Simulation summary

According to rSCAN, δ′-NbN [P63/mmc, no. 194] (at 1.5 GPa, started as NiAs type) (remark: doubtful: it includes the strain energy of another functional's geometry) has a ΔH relative to P63/mmc of -35.92 meV/atom.
At the sX-LDA level, tetragonal InPt2 [I4/mmm, no. 139] (at 15 GPa) (remark: doubtful: it includes the strain energy of another functional's geometry) shows a ΔH relative to P63/mmc of 110.9 meV/atom.